When CrIrBe4 (F-43m) is calculated with r²SCAN, the D(EF) with spin-orbit interaction is 0.17 per eV per atom and the cohesive energy including spin-orbit coupling is 4.64 eV/atom.
We ran r²SCAN on Sc5MgBi3 (P63/mcm) and found that its cell volume per atom is 23.7 A^3/atom.
When AgAu3Sn2 (Cmcm) is calculated with r²SCAN, the cell volume per atom is 22.0 A^3/atom.
When FrRbAu2 (Amm2) is calculated with r²SCAN, the formation enthalpy is -0.31 eV/atom.
We ran r²SCAN on NiPt3 (P4/mmm) and found that its net magnetic moment μ is 0.51 μB/atom.
When ZnNiTiO4 (Imma) is calculated with HSE06, the theoretical bandgap energy is 2.94 eV.
When ScTiTa2C4 (P2/m) is calculated with r²SCAN, the electron occupation of the 3d subshell per scandium atom is 1.9, the electron occupation of the 3d subshell per titanium atom is 2.7, the titanium 3d band centre (filled states only, Fermi level at zero) is -3.42 eV, the electron occupation of the 5d subshell per tantalum atom is 3.6, the electron occupation of the 2p subshell per carbon atom is 3.4 and the carbon 2p band centre (filled states only, Fermi level at zero) is -3.70 eV.
When Ag3As2Se4 (C2/c) is calculated with r²SCAN, the DOS(EF) is 0.28 per eV per atom.
When Tl2Au4S3 (Pmmn) is calculated with r²SCAN shifted to the HSE06 gap, the n∞ is 3.10, the ε_inf is 9.62, the 589 nm refractive index is 3.78, the optical birefringence (λ → ∞) is 0.180, the Δn(589 nm) is 0.408 and the threshold energy for direct absorption of 1 per micrometer is 1.93 eV.
When La2MgNi2Al3 (Cm) is calculated with r²SCAN, the shear modulus is 31.2 GPa, the modulus of elasticity is 80.9 GPa, the Poisson's ratio σ is 0.30, the density ρ is 5.12 g/cm³, the K is 61.9 GPa and the universal elastic anisotropy (AU) is 1.8.
We ran r²SCAN on CsLiCd3O4 (Cm) and found that its me* is 0.29 m0.
We ran HSE06 on Cu2SnI4 (C2/m) and found that its theoretical bandgap energy is 2.46 eV.
We ran r²SCAN + SOC on La2Se3 (P21/m) and found that its VB spin splitting is 0.00 meV, its valence-band linear Rashba/Dresselhaus spin-splitting coefficient is 0.00 eV Å, its spin splitting of the conduction band is 0.00 meV and its linear spin-splitting coefficient of the conduction band is 0.00 eV Å.
We ran r²SCAN + SOC on ordered Na0.2Li0.8I (I4/mmm) and found that its r2SCAN gap with SOC is 4.64 eV.
We ran r²SCAN on Pd3In8Ga (Pm-3m) and found that its λ at the reflectance dip is 720 nm and its reflectance R(λ_dip) is 66 %.
We ran r²SCAN on CuIn2PS2 (I-4m2) and found that its formation enthalpy is -0.54 eV/atom.
We ran r²SCAN on ZnInF5 (C2/c) and found that its magnitude of the In quadrupole coupling constant is 211 MHz and its highest nuclear quadrupole resonance frequency of indium is 34.7 MHz.
We ran r²SCAN on YFeCo2 (R-3m) and found that its electric field gradient Vzz at Co is 4.68 ×10²¹ V/m², its η of the EFG at Co is 0.40, its magnitude of the Co quadrupole coupling constant is 47.5 MHz and its highest nuclear quadrupole resonance frequency of cobalt is 10.0 MHz.
We ran HSE06 on ScP5 (P21/m) and found that its theoretical smallest direct band-gap energy Eg,dir is 1.19 eV and its theoretical band gap including spin-orbit coupling is 0.78 eV.
We ran r²SCAN on Bi6MgO4(AsO4)4 (P-1) and found that its bulk modulus B0 is 56 GPa.
We ran r²SCAN+U on MnSO4 (Pnma) and found that its bulk modulus B0 is 70 GPa.
When La3IrAu (Pnma) is calculated with r²SCAN, the mean Bader atomic volume of lanthanum is 25.9 Å3, the mean Bader atomic volume of iridium is 33.3 Å3 and the mean Bader atomic volume of gold is 37.5 Å3.
When AgTaTeO6 (P-31c) is calculated with r²SCAN, the K is 57.7 GPa.
We ran r²SCAN+U on Sr3LaNi2O8 (Amm2) and found that its net magnetic moment μ is 0.07 μB/atom.